Calculated properties

DFT (r2SCAN) run on orthorhombic Sn5AgPt4 (space group Cmcm) finished: density = 11.82 g/cc, ΔE vs. competing phases = 40 meV per atom, cohesive energy Ec = 4.65 eV atom⁻¹, density of states at the Fermi level = 0.33 per eV per atom